Calculated properties

CsScS2 [P63/mmc] / r2SCAN+D3(BJ)+SOC / formation enthalpy: -2.1 eV per atom